DFT results

| Compound | System | Method | Remark | Result |
|---|---|---|---|---|
| Si(100)-(2×1) surface with every surface dimer terminated by one H per atom | etch step (*Si)2(*SiH)SiH + HCl(g) → (*Si)2SiHCl + *SiH2 (HCl breaking the Si-Si dimer bond), A = 1.18 nm² per surface cell | transition-state theory on r2SCAN+rVV10 | this method missed its lab check on barriers | log10 of the reaction rate per free site (s⁻¹) from the gas at 1 Torr and 25 °C -16.6; log10 of the reaction rate per free site (s⁻¹) from the gas at 1 Torr and 250 °C -8.2; log10 of the reaction rate per free site (s⁻¹) from the gas at 1 Torr and 600 °C -3.5; lg(k/s⁻¹) at 25 °C, reactant already adsorbed -10.3 |
| Si₀.₅Ge₀.₅(100)-(2×1) surface, each dimer atom capped by one Cl | etch step (*Ge)(*GeCl)(*Si)SiCl + HCl(g) → (*Ge)(*Si)SiCl2 + *GeHCl (HCl breaking the Si-Ge dimer bond), A = 1.22 nm² per surface cell | transition-state theory on ωB97M-V//r2SCAN+rVV10 | r2SCAN+rVV10 missed its lab check on barriers; one random arrangement of the alloy | log10 of the reaction rate per free site (s⁻¹) from the gas at 1 Torr and 25 °C -25.2; log10 of the reaction rate per free site (s⁻¹) from the gas at 1 Torr and 250 °C -13.1; log10 of the reaction rate per free site (s⁻¹) from the gas at 1 Torr and 600 °C -6.6; lg(k/s⁻¹) at 25 °C, reactant already adsorbed -18.4 |
| SiO₂(0001) (α-quartz, 9.7 geminal SiOH/nm²) | etch step (*O)SiF3 + H2(g) → *OH + SiHF3(g) (H2 breaking the last Si-O back bond; once the site has reacted with 1 HF), 1.44 nm² slab model | transition-state theory on HSE06-D3(BJ)//r2SCAN+rVV10 | r2SCAN+rVV10 missed its lab check on barriers | log10 of the reaction rate per free site in s⁻¹ from the gas phase at 1 Torr and 25 °C -32.2; log10 of the reaction rate per free site in s⁻¹ from the gas phase at 1 Torr and 250 °C -17.1; log10 of the reaction rate per free site in s⁻¹ from the gas phase at 1 Torr and 600 °C -9.2 |
| hydroxylated bixbyite In₂O₃(111) with 3.4 bridging OH/nm² | reaction O-H* + Si2Cl6 → O-Si(SiCl3)Cl2* + HCl (first ligand exchange; SiCl3 = trichlorosilyl), lateral cell area of 1.78 nm² | transition-state theory on RPBE//r2SCAN+rVV10 | r2SCAN+rVV10 missed its lab check on barriers; other bonds change too | log10 of the reaction rate per free site in s⁻¹ from the gas at 1 Torr and 400 °C -7.7 |
| m-ZrO₂(1̄11) fluorinated to 18.0 F per nm² | ligand transfer F* + Hacac → acac* + HF, which hands acac to a top Zr atom (originally bonded to 5 F and 3 O), A = 1.33 nm² per surface cell | transition-state theory on HSE06-D3(BJ)//r2SCAN+rVV10 | r2SCAN+rVV10 missed its lab check on barriers; the barrier may be largely the molecule's release from another site; the products lie above the transition state; the starting site has a lower form; the surface is metastable, as it has a lower form | log10 of the reaction rate per free site (s⁻¹) from the gas at 1 Torr and 250 °C 1.1; log10 of the reaction rate per free site (s⁻¹) from the gas at 1 Torr and 350 °C 0.8; lg(k/s⁻¹) at 150 °C, reactant already adsorbed -0.1; lg(k/s⁻¹) at 250 °C, reactant already adsorbed 2.2; lg(k/s⁻¹) at 350 °C, reactant already adsorbed 3.8 |
| (100) HfF₄ | ligand transfer F* + SiCl2(CH3)2 → Cl* + SiFCl(CH3)2, which hands Cl to a top Hf atom (originally bonded to 6 F), A = 1.52 nm² per surface cell | transition-state theory on ωB97M-V//r2SCAN+rVV10 | r2SCAN+rVV10 missed its lab check on barriers | log10 of the reaction rate per free site (s⁻¹) from the gas at 1 Torr and 150 °C -1.5; log10 of the reaction rate per free site (s⁻¹) from the gas at 1 Torr and 250 °C -1.2; log10 of the reaction rate per free site (s⁻¹) from the gas at 1 Torr and 350 °C -1.0; lg(k/s⁻¹) at 150 °C, reactant already adsorbed -0.2; lg(k/s⁻¹) at 250 °C, reactant already adsorbed 2.2; lg(k/s⁻¹) at 350 °C, reactant already adsorbed 3.7 |
| (0001) surface of β-Si₃N₄ with 6.0 NH₂ nm⁻² and 6.0 NH nm⁻² | etch step (*N)2(*NH)Si(NH2) + H2O(g) → (*N)(*NH)Si(NH2)(OH) + *NH (H2O breaking the Si-N back bond (to *N)), A = 1.50 nm² per surface cell | transition-state theory on ωB97M-V//r2SCAN+rVV10 with a CCSD(T) cluster correction | r2SCAN+rVV10 missed its lab check on barriers; the saddle may be that of another motion | log10 of the reaction rate per free site (s⁻¹) from the gas at 1 Torr and 25 °C -33.4; log10 of the reaction rate per free site (s⁻¹) from the gas at 1 Torr and 250 °C -18.6; log10 of the reaction rate per free site (s⁻¹) from the gas at 1 Torr and 600 °C -10.6; lg(k/s⁻¹) at 25 °C, reactant already adsorbed -29.2; lg(k/s⁻¹) at 250 °C, reactant already adsorbed -11.8; lg(k/s⁻¹) at 600 °C, reactant already adsorbed -2.6 |
| clean Si(001)-(2×1) surface with a nearby As atom in the nearest equivalent top site without a bond to the reaction site | reaction SiH3CH3(g) → SiH2CH3* + H* (dissociative adsorption) at the two atoms of one dimer (bare Si and bare Si), lateral cell area of 2.36 nm² | transition-state theory on r2SCAN+rVV10 | this method missed its lab check on barriers | log10 of the reaction rate per free site in s⁻¹ from the gas at 1 Torr and 400 °C 3.3; log10 of the reaction rate per free site in s⁻¹ from the gas at 1 Torr and 600 °C 3.0; log10 of the reaction rate per free site in s⁻¹ from the gas at 1 Torr and 800 °C 2.9; log10 of the reaction rate per free site in s⁻¹ from the gas at 1 Torr and 1000 °C 2.8; common logarithm of the rate constant in s⁻¹ for the adsorbed reactant to cross the barrier at 400 °C 10.3; common logarithm of the rate constant in s⁻¹ for the adsorbed reactant to cross the barrier at 600 °C 10.7 |
| otherwise H-covered Si(001)-2×1 | reaction Si2H6(g) → SiH3* + SiH3* (dissociative adsorption; SiH3 goes to the Si atom and SiH3 to the C atom) at the two atoms of one dimer (bare Si and bare C), 2.36 nm² cell | transition-state theory on RPBE//r2SCAN+rVV10 | r2SCAN+rVV10 missed its lab check on barriers | log10 of the reaction rate per free site in s⁻¹ from the gas at 1 Torr and 400 °C -5.4; log10 of the reaction rate per free site in s⁻¹ from the gas at 1 Torr and 600 °C -3.7; log10 of the reaction rate per free site in s⁻¹ from the gas at 1 Torr and 800 °C -2.7; log10 of the reaction rate per free site in s⁻¹ from the gas at 1 Torr and 1000 °C -1.9 |
| clean GaN(0001)-2×2 with Ga adatoms | reaction CH4(g) → CH3* + H* (dissociative adsorption; CH3 goes to the Ga rest atom and H to the Ga adatom) at an adatom and the nearest rest atom (bare Ga and bare Ga), 1.05 nm² cell | transition-state theory on r2SCAN+rVV10 | this method missed its lab check on barriers | log10 of the reaction rate per free site in s⁻¹ from the gas at 1 Torr and 700 °C -1.1; log10 of the reaction rate per free site in s⁻¹ from the gas at 1 Torr and 900 °C -0.3; log10 of the reaction rate per free site in s⁻¹ from the gas at 1 Torr and 1100 °C 0.3 |
| H-terminated Ge(111) | reaction SiCl4(g) + H* → SiCl3* + HCl(g) (exchange with a surface group; the two bonds swap partners) at a surface Ge atom, lateral cell area of 1.25 nm² | transition-state theory on HSE06-D3(BJ)//r2SCAN+rVV10 with a ωB97M-V cluster correction | not checked against measurements | log10 of the reaction rate per free site in s⁻¹ from the gas at 1 Torr and 300 °C -17.0; log10 of the reaction rate per free site in s⁻¹ from the gas at 1 Torr and 400 °C -14.1; log10 of the reaction rate per free site in s⁻¹ from the gas at 1 Torr and 500 °C -11.9; common logarithm of the rate constant in s⁻¹ for the adsorbed reactant to cross the barrier at 300 °C -8.9; common logarithm of the rate constant in s⁻¹ for the adsorbed reactant to cross the barrier at 400 °C -5.6; common logarithm of the rate constant in s⁻¹ for the adsorbed reactant to cross the barrier at 500 °C -3.2 |
| Cl-covered monoclinic HfO₂(1̄11), 9.2 Cl atoms/nm² | ligand transfer Cl* + CH3COOH → CH3COO* + HCl, which hands CH3COO to a top Hf atom (originally bonded to 4 O and 3 Cl), A = 1.31 nm² per surface cell | transition-state theory on r2SCAN+rVV10 | this method missed its lab check on barriers; includes the strain of a crowded layer | log10 of the reaction rate per free site (s⁻¹) from the gas at 1 Torr and 150 °C -7.2; log10 of the reaction rate per free site (s⁻¹) from the gas at 1 Torr and 250 °C -5.9; log10 of the reaction rate per free site (s⁻¹) from the gas at 1 Torr and 350 °C -4.9; lg(k/s⁻¹) at 150 °C, reactant already adsorbed -2.0; lg(k/s⁻¹) at 250 °C, reactant already adsorbed 0.8; lg(k/s⁻¹) at 350 °C, reactant already adsorbed 2.6 |